{"compound": "ligand-exchange pathway from SiHCl2CH2CH3 + Zn(C2H5)2 to SiCl2(CH2CH3)2 + ZnH(C2H5) in the gas phase", "method": "transition-state theory with Eckart tunneling on PBE0-D3(BJ)//ωB97X-D3(BJ)", "remark": "not checked against measurements", "log₁₀ of the second-order rate constant (cm³ molecule⁻¹ s⁻¹) in the infinite-pressure limit at 100 °C": -30.8, "log₁₀ of the second-order rate constant (cm³ molecule⁻¹ s⁻¹) in the infinite-pressure limit at 200 °C": -27.8, "log₁₀ of the second-order rate constant (cm³ molecule⁻¹ s⁻¹) in the infinite-pressure limit at 300 °C": -25.8, "log₁₀ of the second-order rate constant (cm³ molecule⁻¹ s⁻¹) in the infinite-pressure limit at 400 °C": -24.3}
{"compound": "initially clean Rh(100) after adsorption of 0.9 Br atoms per nm²", "system": "reaction Br(g) → Br(surface), periodic surface cell, 1.15 nm² in area", "method": "r2SCAN+rVV10", "remark": "this method missed its lab check; its electronic state is in doubt", "coverage-averaged reaction energy, 0 → this coverage [eV]": -3.98}
{"compound": "cubic Zn4SeS3", "space_group": "No. 215", "system": "substitutional Mg impurity at the Zn site (Mg_Zn), alloy with ordered site occupancies", "method": "DD-RSH-CAM", "only stable charge state [e]": 0.00}
{"compound": "the gas-phase protolysis RhCl3F3 + HCl → RhCl4F2 + HF", "method": "ωB97M-V//ωB97X-D3(BJ)", "remark": "this method missed its lab check on activation energies; a ground state's spin is unsure; a species has a lower, rearranged form", "quartet-path enthalpy barrier at 298 K measured from the separated reactants [kJ mol⁻¹]": -30.5}
{"compound": "amorphous In-Ga-Zn oxide (In:Ga:Zn = 2:1:3)", "system": "In atom (neighbours O at 2.13, 2.19, 2.19, 2.22 and 2.23 Å; H at 1.97 Å; nearest metal Zn at 2.96 Å; 1.97 Å from the defect) at an O vacancy holding one H (charge +1; as H on metal; the missing O was bonded to 4 In; nearest metals In at 2.1 Å, In at 2.2 Å, In at 2.4 Å, In at 2.7 Å and Zn at 3.0 Å)", "method": "LAK on r2SCAN geometries", "remark": "such values missed their lab check, which had only other elements; a learned potential made the glass", "¹¹⁵In NQCC (C_Q) [MHz]": 165, "asymmetry parameter η of the electric field gradient tensor": 0.43}
{"compound": "gas-phase reaction Ru(EtCp)(dmpd) + SiH(NH2)3 → RuH(EtCp) + Si(NH2)3(CH(C(CH2)(CH3))2)", "system": "second reactant: a molecular model of a hydride on nitride; surface modeled: silicon nitride; dmpd: 2,4-dimethylpentadienyl", "method": "ωB97X-D3(BJ)", "transition-state entropy at 298 K and 1 bar relative to the separated reactants, singlet path [J/(mol K)]": -193.3, "zero-point vibrational energy contribution to the TS enthalpy relative to the separated reactants, singlet path [kJ mol⁻¹]": -0.9}
{"compound": "amorphous In-Ga oxide (In:Ga = 2:1)", "system": "O atom (bonded to 2 In and 1 Ga; 3.37 Å from the defect) at an O vacancy holding one H (charge +1; as H on metal; the missing O was bonded to 4 In; nearest metals In at 2.2 Å, In at 2.2 Å, In at 2.5 Å, In at 2.6 Å and Ga at 3.6 Å)", "method": "r2SCAN meta-GGA", "remark": "not checked against measurements; a learned potential made the glass; without the cell's charged background, about 0.2 eV higher per unit of positive charge; with the core hole its sign may differ", "O 1s BE shift (initial state only) vs. mean O BE of the defect-free film [eV]": 0.05, "defect-induced initial-state shift in the O 1s binding energy of the same atom [eV]": 0.07}
{"compound": "NH3(a) → NH2(a) + H(a) on the Mo(321) surface with a preadsorbed fluorine density of 10.8 atoms/nm²", "system": "slab area 1.11 × 10⁻¹⁴ cm² per cell", "method": "harmonic transition-state theory on rev-vdW-DF2", "remark": "this method missed its lab check on clean surfaces' barriers", "log10 of the forward rate constant in s⁻¹ at 200 °C": 3.3, "log10 of the forward rate constant in s⁻¹ at 300 °C": 4.8, "log10 of the forward rate constant in s⁻¹ at 400 °C": 5.9, "log₁₀(k_−1/s⁻¹), reverse step, per site with θ = 1 for each reacting adsorbate, T = 300 °C": 3.0}
{"compound": "Ni(CO)4* → Ni(CO)3* + CO* on Si-terminated NiSi2(111) with 2.6 N(CH3)2 nm⁻² preadsorbed", "system": "slab area 1.15 × 10⁻¹⁴ cm² per cell", "method": "harmonic transition-state theory on optB88-vdW//rev-vdW-DF2", "remark": "the same calculation in rev-vdW-DF2 missed its lab check on clean surfaces' barriers; an adsorbed state may be short-lived; may be too fast, as any rise to the separated fragments isn't counted", "log10 of the forward rate constant in s⁻¹ at 200 °C": 0.1, "log10 of the forward rate constant in s⁻¹ at 300 °C": 2.0, "log10 of the forward rate constant in s⁻¹ at 400 °C": 3.3}
{"compound": "hydroxylated monoclinic ZrO2(-111), with 4.5 bridging OH per nm²", "system": "C atom (bonded to H and 3 F) of intact adsorbed CHF3, coverage 0.75 per nm²", "method": "r2SCAN on r2SCAN+rVV10 geometries", "net Bader charge of the carbon atom in the ground state [e]": 1.77}
{"compound": "amorphous Si2N2O with 1.7 NH2, 3.4 OH and 3.4 NH per nm²", "system": "etch step (*N)(*O)2SiF + HF(g) → (*N)(*O)SiF2 + *OH (HF breaking the Si-O back bond), at the Si that starts bonded to F at 1.59, O at 1.62, O at 1.62 and N at 1.70 Å, whose 1.62 Å bond breaks, 1.18 nm² cell", "method": "transition-state theory on rev-vdW-DF2//r2SCAN+rVV10", "remark": "r2SCAN+rVV10 missed its lab check on barriers; a higher saddle may lie on the way; its edge-sharing tetrahedra may be unusually reactive; one patch of a glass that a learned potential made; one site of one small amorphous model; the surface is metastable, as it has a lower form", "log base 10 of the number of barrier crossings per second per open site from the gas at 250 °C and 1 Torr": -0.4, "log base 10 of the number of barrier crossings per second per open site from the gas at 600 °C and 1 Torr": 0.8, "log10(k/s⁻¹) for barrier crossing from the adsorbed state at 25 °C": -5.2, "log10(k/s⁻¹) for barrier crossing from the adsorbed state at 250 °C": 2.5, "log10(k/s⁻¹) for barrier crossing from the adsorbed state at 600 °C": 6.7}
{"compound": "Si0.5Ge0.5(100)-(2×1), with one H on each dimer atom", "system": "etch step F2(g) → F (on the site's neighbour Si) + F (on the site's own Si), with the surface's Si-Si (the named bond) parted (the first reaction of F2 near the Si-Si back bond of (*GeH)(*Si)2SiH), near the site: one Si that starts bonded to Si at 2.35, Si at 2.36, Si at 2.40 and Ge at 2.41 Å, 1.22 nm² cell", "method": "r2SCAN+rVV10", "remark": "one random arrangement of the alloy", "out-of-plane dipole change per cell with the reaction products still adsorbed (relative to the surface before reaction, positive outwards) [e Å]": -0.17}
{"compound": "C", "space_group": "Fd-3m", "system": "Ni on C's site, charge 0, spin 1, about C3v symmetry, nucleus: C with 4 C at 1.51 to 1.55 Å, 2.61 Å from the atom with the most spin, mean of 3 alike", "method": "r2SCAN on HSE06 geometries", "local spin population from Voronoi analysis [electrons]": 0.010}
{"compound": "single Cr atom on a free-standing 1H-MoS2 sheet one layer thick, with one S vacancy on its upper face, stretched 2% biaxially", "method": "r2SCAN+rVV10", "remark": "not checked against measurements; the top is a crossing of two electronic states; assumes that the spin changes freely", "penetration barrier from above, relative to the landing site [eV]": 3.81, "penetration barrier from below, relative to the landing site [eV]": 2.89}
{"compound": "fluorinated monoclinic HfO2(001), with 7.6 bridging F per nm²", "system": "recoil ejection of O from the surface, kick 50° from the outward normal at a random open azimuth to the O atom, which has 2 O-Hf bonds to the surface and lies 0.21 Å below the highest atom, 1.06 nm² cell at 0 K", "method": "r2SCAN molecular dynamics", "remark": "not checked against measurements; a weaker kick sends it skimming sideways, and might free it in the end; from the kinematics of one elastic head-on hit from behind, so not a sputtering threshold", "minimum He projectile energy E_min for the threshold recoil [eV]": 25.1, "minimum Ne projectile energy E_min for the threshold recoil [eV]": 16.3, "minimum Ar projectile energy E_min for the threshold recoil [eV]": 19.6, "minimum Kr projectile energy E_min for the threshold recoil [eV]": 29.8, "minimum Xe projectile energy E_min for the threshold recoil [eV]": 41.4, "minimum incident electron energy to transfer the threshold recoil energy [keV]": 106}
{"compound": "cubic GaAs", "system": "Ti interstitial defect (Ti_i), charge +2, spin 1, about C3v symmetry, nucleus: As with 4 Ga at 2.49 to 2.56 Å and 1 Ti at 2.80 Å, 2.8 Å from the atom with the most spin, mean of 3 alike", "method": "r2SCAN on HSE06 geometries", "⁷⁵As NQCC [MHz]": 33.5, "local spin population from Voronoi analysis [electrons]": 0.018}
{"compound": "hydroxylated α-Al2O3(0001) termination with 15.3 μ-OH/nm²", "system": "C atom (in a molecule with no bond to the surface; bonded to 3 H and C; one of 6 alike) of intact adsorbed SiH2(NHtBu)2, coverage = 0.73/nm2", "method": "PBEsol ΔSCF on r2SCAN+rVV10 geometries", "remark": "not checked against measurements", "core-level C 1s binding-energy shift (relative to C bonded to 3 H and C in gaseous SiH2(NHtBu)2) [eV]": -0.77}
{"compound": "amorphous phase of In-Ga-Zn-O with 1:4:1 cation stoichiometry", "system": "In atom (with a share of the trapped electrons; neighbours O at 2.16, 2.20 and 2.28 Å; nearest metal Ga at 2.83 Å; 2.54 Å from the defect) at interstitial H (charge -1; as a hydroxyl; nearest metals Ga at 2.4 Å, Ga at 2.5 Å, In at 2.5 Å, Ga at 3.3 Å and Ga at 3.5 Å)", "method": "r2SCAN meta-GGA", "remark": "not checked against measurements; a learned potential made the glass; the structure isn't a minimum in HSE06; metals trap two of the electrons, and in HSE06 such forms are almost never as stable as charge +1; includes a lasting rearrangement of the glass; without the cell's charged background, about 0.2 eV higher per unit of positive charge; with the core hole its sign may differ", "In 1s BE shift (initial state only) vs. mean In BE of the defect-free film [eV]": 0.06, "defect-induced initial-state shift in the In 1s binding energy of the same atom [eV]": -0.53}
{"compound": "SiO2(101) surface in the α-cristobalite phase with a silanol number of 4.9 OH/nm² (single silanols)", "system": "etch step (*NH)SiF3 + HCl(g) → *NH2 + SiClF3(g) (HCl breaking the last Si-N back bond), simulation box with 1.63 nm² in-plane area", "method": "HSE06-D3(BJ)//r2SCAN+rVV10", "remark": "the reference surface relaxed to a lower form", "theoretical thin-slab energy gap before the reaction step, taking surface states into account [eV]": 7.25, "vacuum-aligned HOMO level of the starting slab [eV]": -8.71, "E_LUMO − E_vac of the slab before reaction [eV]": -1.47, "theoretical gap between the highest occupied and lowest unoccupied levels of the thin slab, surface states included, after the step and loss of any gaseous product [eV]": 6.97, "highest occupied energy level of the slab relative to vacuum after the reaction step and removal of any gaseous product [eV]": -8.25, "bottom of the slab's unoccupied states relative to vacuum at the end of the step, with any evolved gas removed [eV]": -1.28}
{"compound": "Si2CN4", "space_group": "Aea2", "system": "Zn on Si's site, with the pure elements as reservoirs", "method": "rev-vdW-DF2 with HSE06 band edges", "remark": "not checked against measurements", "energy of defect formation with the Fermi level at the gap centre [eV]": 3.56, "favored charge state for the Fermi level at the gap center [e]": -2}
{"compound": "bare rutile TiO2(110)", "system": "ordered monolayer of the carboxylic acid C12H22O2 (R-COOH → RCOO* + H*, R = undec-10-enyl, H* on a surface anion), 3.49 molecules per nm², 2 per cell", "method": "BEEF-vdW on rev-vdW-DF2 geometries", "remark": "this kind of calculation missed its lab check; sensitive to the slab's thickness; such changes were mostly too negative; protons moved, so the layer isn't quite the equation's product", "work function change upon coating (vacuum level shift, no band bending) [eV]": -1.35}
{"compound": "(10-14) surface of MnCl2", "system": "reaction Mn* + N2H4(g) → Mn(N2H4)* at a top Mn atom (originally bonded to 5 Cl), periodic surface cell, 1.58 nm² in area", "method": "RPBE//r2SCAN+rVV10", "remark": "not checked against measurements", "reaction energy of ligand uptake [eV]": -0.56}
{"compound": "isolated Re adatom on single-layer WS2", "method": "transition-state theory on r2SCAN+rVV10", "remark": "this method missed its lab check on barriers; the adatom is metastable, as it's lower once it enters or rearranges the surface; assumes that the spin changes freely along the path", "per-path rate constant for hopping in the lowest-barrier direction at 25 °C [s⁻¹]": 980, "per-path rate constant for hopping in the lowest-barrier direction at 100 °C [s⁻¹]": 130000, "per-path rate constant for hopping in the lowest-barrier direction at 250 °C [s⁻¹]": 3.2e+07, "per-path rate constant for hopping in the lowest-barrier direction at 400 °C [s⁻¹]": 6.9e+08}
{"compound": "Si(100)-(2×1), with one OH and one H on each dimer, and every OH on the same side of the row", "system": "C atom (bonded to 3 H and B; one of 3 alike) of intact adsorbed BMe3, coverage 0.85 per nm²", "method": "PBEsol ΔSCF on r2SCAN+rVV10 geometries", "remark": "not checked against measurements; the surface is metastable, as it has a lower form", "core-level C 1s binding-energy shift (relative to C bonded to 3 H and B in gaseous BMe3) [eV]": -2.38}
{"compound": "amorphous phase of In-Ga-Zn-O with 1:3:6 cation stoichiometry", "system": "O atom (bonded to 1 In, 1 Ga and 2 Zn; 3.15 Å from the defect) at interstitial H (charge -1; as H on metal; nearest metals Zn at 1.7 Å, Zn at 1.8 Å, Zn at 1.9 Å, Zn at 2.4 Å and Ga at 3.1 Å)", "method": "r2SCAN meta-GGA", "remark": "not checked against measurements; a learned potential made the glass; usually not the lowest form at this charge; includes a lasting rearrangement of the glass; without the cell's charged background, about 0.2 eV higher per unit of positive charge; with the core hole its sign may differ", "O 1s BE shift (initial state only) vs. mean O BE of the defect-free film [eV]": 0.11, "defect-induced initial-state shift in the O 1s binding energy of the same atom [eV]": 0.10}
{"compound": "N_Si substituent at a Si dangling-bond site with three C back-bonds near the SiO2/4H-SiC(11-20) interface", "system": "0.8 Å from interface 2, 4H-SiC side", "method": "HISS", "remark": "one site in one model; the same calculation in HSE06 missed its lab check", "+1/0 trap level above the valence band edge of 4H-SiC [eV]": 1.22}
{"compound": "C on O's site near the interface of amorphous Al2O3 on amorphous InGaZnO4", "system": "6.9 Å into the amorphous InGaZnO4 from interface 1", "method": "r2SCAN meta-GGA", "remark": "one site in one model; a metastable level in HSE06; the glass itself may hold the carrier; includes a wider rearrangement of the stack; an unsure charge correction; the same calculation in HSE06 missed its lab check", "(+5/+4) charge transition level above the VBM of amorphous InGaZnO4 [eV]": 0.88}
{"compound": "orthorhombic Hf0.5Zr0.5O2 slab between the (111) surfaces of two TiN electrodes, with a further 5.6 O atoms per square nanometre", "system": "O atom (bonded to 1 Ti at 1.92 Å and 2 Zr at 2.00 to 2.06 Å; 2.5 Å from the defect's centre; 1.9 Å into the orthorhombic Hf0.5Zr0.5O2 from the electrode's outer plane that the polarization points away from) at interstitial N (1.4 Å outside the electrode's outer plane that the polarization points away from) in a stack", "method": "PBEsol ΔSCF on r2SCAN geometries", "remark": "atoms' shifts narrowly missed their lab check; one small model of the interface; the oxide has a head-to-head domain wall; includes a wider rearrangement of the stack; atoms move off their sites; the oxide's binding energies are probably too high", "O 1s XPS peak position in binding energy (E_F = 0, calibrated to one measured peak) [eV]": 530.18}
{"compound": "NbSi2", "space_group": "P6222", "system": "interstitial Al", "method": "optB86b-vdW on r2SCAN geometries", "remark": "not checked against measurements; it pushes an atom of Si off its site", "Al defect formation energy (reference: elemental bulk Al) [eV]": 3.30}
{"compound": "amorphous In2O3", "system": "O atom (bonded to 4 In; to 3 In without the defect; 2.72 Å from the defect) at an O vacancy (charge +2; the missing O was bonded to 4 In; nearest metals In at 2.3 Å, In at 2.5 Å, In at 2.5 Å, In at 2.7 Å and In at 3.7 Å)", "method": "LAK on r2SCAN geometries", "remark": "such values missed their lab check; a learned potential made the glass", "¹⁷O quadrupole coupling constant (C_Q) [MHz]": -2.16}
{"compound": "ferroelectric LiNbO3", "space_group": "R3c", "system": "Ir on Li's site", "method": "r2SCAN meta-GGA", "d_NN(Ir–O) at q = +3 [Å]": 1.98, "displacement of Ir from the lattice site in charge state +3 [Å]": 0.21, "d_NN(Ir–O) at q = +2 [Å]": 2.06, "displacement of Ir from the lattice site in charge state +2 [Å]": 0.27, "d_NN(Ir–O) at q = -2 [Å]": 2.01, "displacement of Ir from the lattice site in charge state -2 [Å]": 0.97}
{"compound": "reaction 5 MoH2Cp2(g) + 3/2 Si2Cl6(g) + 29/2 H2(g) → Mo5Si3(s) + 5 CpH(g) + 25/2 C2H4(g) + 9 HCl(g)", "method": "RPBE//rev-vdW-DF2", "remark": "this method missed its lab check, putting depositions too far uphill", "electronic contribution to the reaction energy [eV]": 0.16, "Δ_rG at 200 °C, p_i = 1 bar for every gas [eV]": -4.51, "Δ_rG at 300 °C, p_i = 1 bar for every gas [eV]": -5.85, "Δ_rG at 400 °C, p_i = 1 bar for every gas [eV]": -7.11}